DFT results

HSE06-D3(BJ) on r²SCAN+rVV10 geometries run on bilayer α-In₂Se₃ with oppositely polarized layers (tetrahedral sides outward) sliding from AbBcA BaCcB into AbBcA CbAaC registry, P = 8 GPa along the layer normal, ABC notation starting at the bottom, uppercase for anion sites (remark: not checked against measurements; a layer's own planes slip at some shifts, so it may keep its form only by symmetry; the stacking is a saddle in r2SCAN+rVV10 once the layers' own planes may shear) finished: change in the electrostatic potential offset (upper vacuum plateau minus lower) = -111.9 mV, half the magnitude of the change in 2D out-of-plane polarization on switching = 0.495 pC/m
r²SCAN+rVV10 run on an antiparallel bilayer of SnS2 sliding from AbC AcB to AbC BaC stacking, sites lettered from the bottom, anions in capitals (remark: not checked against measurements) finished: change in the electrostatic potential offset (upper vacuum plateau minus lower) = -14.4 mV, half the magnitude of the change in 2D out-of-plane polarization on switching = 0.064 pC/m, interlayer cohesive energy = 15.41 meV Å⁻², sliding energy barrier = 16.40 meV per unit cell, lateral sliding barrier divided by the in-plane cell area = 1.418 meV Å⁻², theoretical shear strength for interlayer slip = 339 MPa
HSE06-D3(BJ) on r²SCAN+rVV10 geometries run on stack of two identically oriented WS₂ monolayers gliding from the AbA BcB to the AbA CaC arrangement, P = 2 GPa along the layer normal, ABC notation starting at the bottom, uppercase for anion sites (remark: not checked against measurements) finished: change in the electrostatic potential offset (upper vacuum plateau minus lower) = 150.9 mV, half the magnitude of the change in 2D out-of-plane polarization on switching = 0.668 pC/m
HSE06-D3(BJ) on r²SCAN+rVV10 geometries run on a parallel bilayer of boron phosphide on WS2 sliding from AbA Bc to AbA Ca stacking, sites lettered from the bottom, anions in capitals, strained to a common lattice (remark: not checked against measurements; only one of the two stackings is stable, so it can't switch) finished: change in the electrostatic potential offset (upper vacuum plateau minus lower) = -31.9 mV, half the magnitude of the change in 2D out-of-plane polarization on switching = 0.141 pC/m
HSE06-D3(BJ) on r²SCAN+rVV10 geometries run on an antiparallel bilayer of PtSe2 sliding from AbC AcB to AbC BaC stacking, under a vertical pressure of 4 GPa, sites lettered from the bottom, anions in capitals (remark: not checked against measurements) finished: change in the electrostatic potential offset (upper vacuum plateau minus lower) = -287.1 mV, half the magnitude of the change in 2D out-of-plane polarization on switching = 1.271 pC/m
rev-vdW-DF2 run on an antiparallel bilayer of ZrS2 on H-MoTe2 sliding from AbA BaC to AbA CbA stacking, sites lettered from the bottom, anions in capitals, strained to a common lattice (remark: not checked against measurements; rough, as the gap is nearly or fully closed) finished: change in the electrostatic potential offset (upper vacuum plateau minus lower) = -37.2 mV, half the magnitude of the change in 2D out-of-plane polarization on switching = 0.165 pC/m